Within r²SCAN+rVV10, the etch step (*Si)SiI3 + I(g) → *Si• + SiI4(g) (I• breaking the last Si-Si back bond) on Si(111), with one H on each top Si atom (1.15 nm² cell) (remark: its electronic state is in doubt) is found to have a Si-I separation at the saddle point (bond formed in the reaction) of 2.60 Å, a Si–Si distance at the saddle point, bond broken by the reaction of 2.69 Å and a ν_imag of the transition state (lower bound) of 227 cm⁻¹.